| crystal | symmetry | case | observed | theory | result |
|---|---|---|---|---|---|
| theta-aluminum oxide | - | ε_[010] = -1.5%, uniaxial | unstrained Al2O3 (phase not stated): electronic permittivity = 3.1 (from n squared); unstrained Al2O3 (ruby, R-3c): refractive index = 1.77 (ruby) | GGA-PBEsol | lowest zone-center optical phonon frequency (negative if imaginary) 181.4 cm⁻¹; average high-frequency dielectric constant 3.196; long-wavelength index of refraction (isotropic average) 1.788 |
| Ga2BN2P | Imm2 | -1% uniaxial strain along [001] | - | r²SCAN | maximum first-shell P–neighbour separation r_max 1.985 angstrom; mean transverse strain ε_trans 0.292 % |
| ordered CuAlS₀.₅Te₁.₅ | C2, no. 5 | - | - | r²SCAN | cell volume per atom 25 Å³ per atom |
| ordered In₀.₄Al₀.₆As | I-4m2, no. 119 | at 4 GPa | - | GGA-PBEsol | lowest zone-center optical phonon frequency (negative if imaginary) 43.43 cm⁻¹ |